crystal; theory; nearest-neighbour C_ads–Rh_surf distance [Å]; nearest-neighbour O_ads–Rh_surf distance [Å]; d(C–H) in the adsorbate [Å]; d(C–O) in the adsorbate [Å]; d(O–H) in the adsorbate [Å]
CH2OH/Rh(211) adsorption system; rev-vdW-DF2; 2.04; 2.23; 1.10; 1.44; 0.99